compound; symmetry; method; remark; formation energy [eV per atom]; experiment
Ga2Al4N5P; P3m1; BEEF-vdW; -; -0.82; -
ordered Cd0.25Hg0.5Zn0.25Te; I-4; vdW-DF-cx; -; -0.21; -
SnSb2Te4; R-3m; r2SCAN+rVV10; -; -0.17; formation enthalpy -143.6 kJ/mol (298 K, EMF measurements)
AlVO4; F-43m; RPA@r2SCAN; -; -2.68; -
ordered Cd0.25Zn0.75O; P-4m2; TM; -; -1.30; -
Sc3GaAl2N6; P-3m1; WC; doubtful: it includes the strain energy of another functional's geometry; -1.72; -
BiSc2AlN4; Pmmm; HSE06 hybrid DFT; -; -0.89; -
ordered AlP0.6Sb0.4; I-4m2; SCAN; -; -0.46; -
V8NiPd2Pt; C2/m; optB88-vdW; doubtful: it includes the strain energy of another functional's geometry; -0.19; -
ordered Hg0.25Zn0.75S0.75Te0.25; R3m; rev-vdW-DF2; doubtful: it includes the strain energy of another functional's geometry; -0.55; -
SrAl2SnO6; R-3; DFT-LDA; -; -2.96; -
YCuSn; P4/nmm; HSE06 hybrid DFT; -; -0.70; -
Sn3Ge2Pb7; Cm; PET-OMat-S (machine-learned potential); -; 0.22; -
NiCuGaAl; F-43m; r2SCAN meta-GGA; -; -0.33; -
Ti3Mg2; R-3m; DFT (PBEsol); -; 0.26; -
Pb7S3Se4; R3m; DFT (PBEsol); -; -0.55; -
CsZnP; P63/mmc; DFT-LDA; -; -0.45; -
CuZnHgBS4; I-4; MS1; doubtful: it includes the strain energy of another functional's geometry; -0.39; -
ordered Si0.5Ge0.5; P63/mmc; PET-MAD-S 1.6 (machine-learned potential); -; 0.49; -
Lu2Sn2O7; Fd-3m; DFT (PBEsol); -; -2.61; -
Nb3Ta2Mo2; R-3m; HSE06 hybrid DFT; -; -0.12; -
ZnAl2HfN4; I-42m; RPA@r2SCAN; -; -1.23; -
ScCuMnGe2; I-4m2; HSE06 hybrid DFT; doubtful; -0.39; -
WRuN; P2/m; r2SCAN+SOC; -; 0.01; -
ordered GaAlTe2.5Se0.5; P1; HSE06 hybrid DFT; -; -0.55; -
TaAgGa; P4/nmm; DFT (PBEsol); -; -0.02; -
InHBr2; P63/mmc; rVV10; -; -0.36; -
Ba2AuInO4; P4/mmm; DFT-LDA; doubtful: it includes the strain energy of another functional's geometry; -2.10; -
KSe8; I4/mmm; HSE06 hybrid DFT; -; -0.05; -
Eu10MgCd; I4/mmm; DFT (PBEsol); -; -0.10; -
Ca2RhPt3; R-3m; MS-B86bl; -; -0.80; -
Ca3GeF2; Cmcm; optB86b-vdW; doubtful: it includes the strain energy of another functional's geometry; -2.34; -